Computed values

| compound | symmetry | case | theory | computed band gap [eV] |
|---|---|---|---|---|
| AgAsCaS4 | I-4 | - | GW (G0W0 from r²SCAN) | 3.05 |
| Si7C | P-4m2 | +1% biaxial strain in the (001) plane | optB88-vdW | 0.00 |
| B2NiTi2 | Cmmm | - | HSE06 | 0.00 |
| MoN3Y | Cmcm | - | HSE06 | 1.60 |